When Li2Ni3RhO8 (C2/m) is calculated with r2SCAN+U, the volumetric mass density is 5.11 g cm⁻³ and the density of states at the Fermi energy is 0.316 per eV per atom.
When As2Cd3O8 (#166) is calculated with DFT (r2SCAN), the volumetric mass density is 6.04 g cm⁻³ and the cohesive energy is 3.81 eV/atom.
We ran DFT (r2SCAN) on Cu7O8 (R-3m) and found that its volumetric mass density is 5.22 g cm⁻³, its cohesive energy is 3.99 eV/atom and its density of states at the Fermi energy is 0.298 per eV per atom.
When AlCoNi (#164) is calculated with DFT (r2SCAN), the volumetric mass density is 6.93 g cm⁻³, the formation energy with respect to competing phases is 63 meV per atom, the cohesive energy is 4.71 eV/atom and the density of states at the Fermi energy is 0.48 per eV per atom.
When alpha-N2SZr2 is calculated with r2SCAN+rVV10, the volumetric mass density is 5.56 g cm⁻³, the formation energy with respect to competing phases is 11 meV per atom and the cohesive energy is 6.95 eV/atom.
When I4LaSr (#15) is calculated with r2SCAN+rVV10, the volumetric mass density is 5.24 g cm⁻³, the formation energy with respect to competing phases is 0 meV per atom, the cohesive energy is 3.80 eV/atom and the density of states at the Fermi energy is 0.00 per eV per atom.
We ran r2SCAN+U+rVV10 on CdMn2O4 (I41/amd) and found that its volumetric mass density is 5.72 g cm⁻³ and its formation energy with respect to competing phases is -21 meV per atom.
When CuGeO3 (#14) is calculated with DFT (r2SCAN), the volumetric mass density is 5.99 g cm⁻³, the formation energy with respect to competing phases is 76 meV per atom and the cohesive energy is 4.58 eV/atom. Measurements on CuGeO3 (Pmma) find a density of 5.11 g/cm³.